Simulation summary

Within CCSD(T)//ωB97X-D3(BJ), the ionizing electron collision that splits a free CaO molecule to give O + Ca⁺ + 2e (remark: not checked against measurements) is found to have a thermodynamic threshold energy at 0 K of 10.05 eV.
Within ωB97M-V//ωB97X-D3(BJ), the gas-phase dissociative ionization e⁻ + SiCpF → SiF⁺ + Cp + 2 e⁻ (remark: not checked against measurements) is found to have a thermodynamic threshold energy at 0 K of 10.51 eV.
the gas-phase dissociative ionization e⁻ + SMe → CH3 + S⁺ + 2 e⁻ (parent molecule: methanethiyl radical) was studied in PBE0-D3(BJ)//ωB97X-D3(BJ) (remark: not checked against measurements), where its thermodynamic threshold energy at 0 K equals 13.57 eV.
the gas-phase dissociative ionization e⁻ + SnCl4(SMe2) → SnCl3(SMe2) + Cl⁺ + 2 e⁻ was studied in PBE0-D3(BJ)//ωB97X-D3(BJ) (remark: not checked against measurements), where its thermodynamic threshold energy at 0 K equals 16.29 eV.
F⁺ fragment ion production via e⁻ + C2HF5 → CF3CHF + F⁺ + 2e⁻ in the gas phase (parent molecule: pentafluoroethane) was studied in CCSD(T)//ωB97X-D3(BJ), where its thermodynamic threshold energy at 0 K equals 22.37 eV.
the gas-phase dissociative electron attachment e⁻ + HC3N → NCCC⁻ + H (parent molecule: cyanoacetylene) was studied in B2GP-PLYP-D3(BJ)//ωB97X-D3(BJ) (remark: not checked against measurements), where its thermodynamic threshold energy at 0 K equals 1.44 eV.
the reaction Nb(NH2)(g) + e⁻ → Nb⁻(g) + NH2(g) was studied in r2SCAN-D4//ωB97X-D3(BJ) (remark: not checked against measurements; an atom's spin-orbit lowering may be too small), where its thermodynamic threshold energy at 0 K equals 3.29 eV.
dissociative electron attachment to gas-phase C3F3 yielding F⁻ and CFCCF (parent molecule: trifluoropropargyl radical) was studied in B2GP-PLYP-D3(BJ)//ωB97X-D3(BJ) (remark: not checked against measurements; a ground state's spin is unsure), where its thermodynamic threshold energy at 0 K equals 1.21 eV.
Within ωB97M-V//ωB97X-D3(BJ), the gas-phase dissociative electron attachment e⁻ + Me2CO → CH3CO⁻ + CH3 (parent molecule: acetone) (remark: not checked against measurements) is found to have a thermodynamic threshold energy at 0 K of 3.20 eV.
the gas-phase ion-pair formation e⁻ + MoCl4(OtBu) → MoCl4⁻ + OtBu⁺ (rearranged) + e⁻ was studied in r2SCAN-D4//ωB97X-D3(BJ) (remark: not checked against measurements), where its thermodynamic threshold energy at 0 K equals 5.93 eV.
Within PBE0-D3(BJ)//ωB97X-D3(BJ), the gas-phase dissociative electron attachment e⁻ + BH2(OSiMe3) → BH2 + OSiMe3⁻ (remark: not checked against measurements) is found to have a thermodynamic threshold energy at 0 K of 3.63 eV.
the gas-phase dissociative ionization e⁻ + WHF5 → WHF4 + F⁺ + 2 e⁻ was studied in B2GP-PLYP-D3(BJ)//ωB97X-D3(BJ) (remark: not checked against measurements), where its thermodynamic threshold energy at 0 K equals 21.70 eV.
H⁺ fragment ion production via e⁻ + GeH2F → GeHF + H⁺ + 2e⁻ in the gas phase was studied in CCSD(T)//ωB97X-D3(BJ) (remark: not checked against measurements), where its thermodynamic threshold energy at 0 K equals 15.44 eV.
Within B2GP-PLYP-D3(BJ)//ωB97X-D3(BJ), the gas-phase EI fragmentation SiFClI + e⁻ → [SiFI]⁺ + Cl + 2e⁻ (remark: not checked against measurements) is found to have a thermodynamic threshold energy at 0 K of 12.18 eV.
Within r2SCAN-D4//ωB97X-D3(BJ), the gas-phase EI fragmentation SiOCl + e⁻ → [SiCl]⁺ + O + 2e⁻ (remark: not checked against measurements) is found to have a thermodynamic threshold energy at 0 K of 13.30 eV.
the formation of the HfH⁺/Cl⁻ ion pair in electron collisions with free HfHCl molecules was studied in B2GP-PLYP-D3(BJ)//ωB97X-D3(BJ) (remark: not checked against measurements), where its thermodynamic threshold energy at 0 K equals 8.45 eV.
Within B2GP-PLYP-D3(BJ)//ωB97X-D3(BJ), the gas-phase EI fragmentation PF2Cl + e⁻ → [PF2]⁺ + Cl + 2e⁻ (remark: not checked against measurements) is found to have a thermodynamic threshold energy at 0 K of 12.45 eV.
the gas-phase ion-pair formation e⁻ + SiMe2(iBu) → SiMe(iBu)⁺ + CH3⁻ + e⁻ was studied in B2GP-PLYP-D3(BJ)//ωB97X-D3(BJ) (remark: not checked against measurements), where its thermodynamic threshold energy at 0 K equals 10.05 eV.
the gas-phase dissociative ionization e⁻ + AlH(OH2) → AlH + H2O⁺ + 2 e⁻ was studied in r2SCAN-D4//ωB97X-D3(BJ) (remark: not checked against measurements; a structure keeps a stray imaginary mode), where its thermodynamic threshold energy at 0 K equals 12.79 eV.
the gas-phase dissociative electron attachment e⁻ + SH(OEt) → SH⁻ + OEt was studied in B2GP-PLYP-D3(BJ)//ωB97X-D3(BJ) (remark: not checked against measurements; a structure keeps a stray imaginary mode), where its thermodynamic threshold energy at 0 K equals 0.29 eV.
the gas-phase ion-pair formation e⁻ + GaMe2(AsH3) → GaMe2⁻ + AsH3⁺ + e⁻ was studied in PBE0-D3(BJ)//ωB97X-D3(BJ) (remark: not checked against measurements), where its thermodynamic threshold energy at 0 K equals 9.08 eV.
dissociative electron attachment to gas-phase XeF3 yielding F⁻ and XeF2 was studied in r2SCAN-D4//ωB97X-D3(BJ) (remark: not checked against measurements), where its thermodynamic threshold energy at 0 K equals -2.78 eV.
Within r2SCAN-D4//ωB97X-D3(BJ), the gas-phase ion-pair formation e⁻ + Zr(OtBu)3 → Zr(OtBu)2⁺ + OtBu⁻ + e⁻ (remark: not checked against measurements) is found to have a thermodynamic threshold energy at 0 K of 8.83 eV.
the gas-phase dissociative electron attachment e⁻ + SnCl3(NHMe) → SnCl2(NHMe)⁻ + Cl was studied in r2SCAN-D4//ωB97X-D3(BJ) (remark: not checked against measurements), where its thermodynamic threshold energy at 0 K equals 0.24 eV.